Simulation summary

r²SCAN+rVV10 run on hydroxylated (-111) surface of monoclinic HfO2 with terminal and bridging OH coverages of 2.3 and 2.3 nm⁻², respectively, reaction Hf(NEtMe)4 → Hf(NEtMe)3* + NEtMe* (with further changes of bonds; Hf(NEtMe)4 = tetrakis(ethylmethylamido)hafnium), 1.31 nm² cell (remark: not checked against measurements; other bonds change too) finished: energy of the adsorbed products relative to the separated reactants, with surface annealing = -3.26 eV
HSE06-D3(BJ)//r²SCAN+rVV10 run on Al2O3 (amorphous, bare surface), tricarbonyl(trimethylenemethane)ruthenium adsorbed on a full inhibitor layer of aniline (bound by aniline → C6H6N* + H*; 2.7 per nm²), less one molecule per cell,, 1.11 nm² cell (remark: not checked against measurements; one patch of a glass that a learned potential made) finished: molecular adsorption energy (negative if bound) = -1.08 eV
transition-state theory on rev-vdW-DF2//r²SCAN+rVV10 run on amorphous MoO3 with 4.1 OH/nm² (model of the native oxide on Mo), MoCl5 adsorbed on a full inhibitor layer of pyridine (bound by pyridine → C5H4N* + H*; 2.0 per nm²), less one molecule per cell,, 1.46 nm² cell (remark: not checked against measurements; its electronic state is in doubt; one patch of a glass that a learned potential made; with estimated vibrations) finished: activation energy for molecular desorption from the Arrhenius equation at 400 °C = 1.55 eV, log10 of the first-order rate constant for molecular desorption in s⁻¹ at 250 °C = 2.9, log10 of the first-order rate constant for molecular desorption in s⁻¹ at 400 °C = 6.3, log10 of the first-order rate constant for molecular desorption in s⁻¹ at 550 °C = 8.4
r²SCAN+rVV10 run on bare Cu(111) surface, reaction Ru(EtCp)2 → C14H17Ru* + H* (by C-H scission; Ru(EtCp)2 = bis(ethylcyclopentadienyl)ruthenium) at a full inhibitor layer of butyl(dimethylamino)dimethylsilane (bound by SiMe2(nBu)(NMe2) → SiC8H20N* + ½ H2; 1.3 per nm²), 1.48 nm² cell (remark: an unconfirmed saddle) finished: Bader charge of the reacting Cu atom at the transition state = 0.15 e, Bader charge of the reacting C atom at the transition state = -0.29 e, Bader charge of the reacting H atom at the transition state = -0.06 e
optB88-vdW//r²SCAN+rVV10 run on bare TiN(100), reaction [C4H4N]* + MoO2Cl2 → Cl* + [C4H4N]MoO2Cl* at a full inhibitor layer of pyrrole (bound by pyrrole → C4H4N* + ½ H2; 3.9 per nm²), less one molecule per cell,, 1.78 nm² cell (remark: not checked against measurements; in the adsorbed product the ligand only bridges to the surface) finished: reaction energy with the products still adsorbed, referenced to the separated reactants = -3.37 eV
transition-state theory on r²SCAN+rVV10 run on bare W(110) surface, reaction Mo(C6H6)2 → C12H11Mo* + H* (by C-H scission) at a full inhibitor layer of butanethiol (bound by BuSH → C4H9S* + ½ H2; 6.1 per nm²), less one molecule per cell,, 1.48 nm² cell, gas at 10 Pa (remark: not checked against measurements; from a constrained structure, not a true saddle; the inhibitors move aside, over an unknown barrier; the reference layer relaxed to a lower form; the top may be a constrained point on the way into the layer; with estimated vibrations) finished: base-10 logarithm of the Arrhenius A factor for reaction from the adsorbed precursor state in s⁻¹ at 250 °C = 12.1, log10 of the first-order rate constant for reaction of the adsorbed species, in s⁻¹, at 250 °C = -1.4, log10(k_rev/s⁻¹) at 250 °C = 7.2
transition-state theory on optB88-vdW//r²SCAN+rVV10 run on OH-terminated amorphous SiO2 (4.1 OH nm⁻²), reaction Co(CO)3(NO) → Co(CO)2(NO)* + CO at a full inhibitor layer of (dimethylamino)trimethylsilane (bound by SiMe3(NMe2) + H* → SiC3H9* + C2H7N; 2.8 per nm²), 1.45 nm² cell, gas at 10 Pa (remark: not checked against measurements; one patch of a glass that a learned potential made; the slab has a lower form; with estimated vibrations) finished: Arrhenius Ea of the reaction from the adsorbed state at 250 °C = 1.51 eV, log10 of the first-order rate constant for reaction of the adsorbed species, in s⁻¹, at 250 °C = -1.0, log10(k_rev/s⁻¹) at 250 °C = 11.5, log10 of the reaction probability at 250 °C = -12.7
r²SCAN+rVV10 run on Ru(0001) surface covered by a quarter monolayer of oxygen on hcp sites in a (2×2) pattern, reaction MoCl5 → MoCl4* + Cl* at a full inhibitor layer of aniline (bound by aniline → C6H6N* + ½ H2; 4.0 per nm²), 1.76 nm² cell (remark: not checked against measurements) finished: reaction energy with the products still adsorbed, referenced to the separated reactants = -1.40 eV
transition-state theory on rev-vdW-DF2//r²SCAN+rVV10 run on bare cubic TaN(100), distorted, tetraisopropoxohafnium adsorbed, 1.54 nm² cell (remark: not checked against measurements; a structure isn't fully relaxed; its electronic state is in doubt; the ideal slab's distortion is peculiar to this cell) finished: activation energy for molecular desorption from the Arrhenius equation at 250 °C = 4.01 eV, log10 of the first-order rate constant for molecular desorption in s⁻¹ at 150 °C = -24.6, log10 of the first-order rate constant for molecular desorption in s⁻¹ at 250 °C = -15.4, log10 of the first-order rate constant for molecular desorption in s⁻¹ at 350 °C = -9.3, log10 of the first-order rate constant for molecular desorption in s⁻¹ at 450 °C = -4.8
rev-vdW-DF2//r²SCAN+rVV10 run on amorphous Si3N4 surface with 4.3 NH2 nm⁻² and 4.3 NH nm⁻², tetrakis(dimethylamido)hafnium adsorbed on a full inhibitor layer of benzoic acid (bound by PhCOOH + NH2* → C7H5O2* + NH3; 4.3 per nm²), less one molecule per cell,, 1.16 nm² cell (remark: not checked against measurements; one patch of a glass that a learned potential made; the slab has a lower form) finished: molecular adsorption energy (negative if bound) = -0.66 eV
transition-state theory on HSE06-D3(BJ)//r²SCAN+rVV10 run on amorphous TiO2 with adsorbed O-MoO2(acac)* (OH density 4.1 per nm²) from the reaction of MoO2(acac)2 with O-H* that releases acetylacetone, reaction MoO2(acac)* + H2 → (MoO2(acac)·H2)* (with its H-H bond parted), 1.46 nm² cell, gas at 10 Pa (remark: not checked against measurements; one patch of a glass that a learned potential made; the precursor's own reaction is doubtful; with estimated vibrations) finished: log10 of the first-order rate constant for reaction of the adsorbed species, in s⁻¹, at 250 °C = -8.0
RPBE//r²SCAN+rVV10 run on clean (100)-oriented TiC surface, reaction RuCp2 → Ru(C5H5)* + C5H5* (RuCp2 = bis(cyclopentadienyl)ruthenium), 1.21 nm² cell (remark: r2SCAN+rVV10 missed its lab check on barriers; a lower path may exist; a structure isn't fully relaxed; the path was followed in a higher electronic state) finished: ETS − EIS, with the adsorbed state as initial state (IS) = 2.71 eV, saddle-point energy relative to the isolated reactants = 2.99 eV